Calculated properties

ordered Ba0.5Sr0.5Hf0.5Ti0.5O3 [I-4, No. 82] by SCAN (remark: doubtful: it includes the strain energy of another functional's geometry) -> ΔH_mix relative to BaSrHf2O6 (I-42m) and BaSrTi2O6 (I-42m) 4.691 meV atom⁻¹